We ran DFT (PBEsol) on Rh2Cu2Zn (space group R-3m) and found that its formation energy per atom is 0.0 eV/atom. We ran AM05 on BaLa2Ir (space group R-3m) (+0.5% biaxial strain in the (0001) plane) (remark: doubtful) and found that its mean Fermi velocity ⟨vF⟩ is 2.922 10⁵ m/s. When GaSbSe (space group Cm) is calculated with r2SCAN+rVV10, the mean bond length between the Ga site and its 4 nearest neighbours is 2.515 Å. We ran DFT (PBEsol) on ZnPd3 (space group P63/mmc) and found that its compression modulus is 182 GPa. When DyCuPb (space group F-43m) is calculated with PBEsol+U, the net magnetization is 1.6 μB/atom. We ran DFT (r2SCAN) on InScB2N4 (space group P3m1) (on the lattice of InAlB2N4) and found that its strong optical absorption onset E_onset at 10 μm⁻¹ is 3.331 eV, its R(589 nm) is 20.90 %, its refractive index n (λ = 589 nm) is 2.678, its optical constant k at λ = 589 nm is 0.122, its refractive index n (λ = 193 nm) is 2.471 and its optical constant k at λ = 193 nm is 1.092. We ran HSE12s on Hf5Ru4Co (space group P4/mmm) and found that its mean atomic volume is 17 Å³/atom. We ran mBEEF on TaRu7 (space group Fm-3m) and found that its near-Fermi-level density of states (DOS, window half-width ≈ 0.2 eV) is 0.863 states/eV per atom.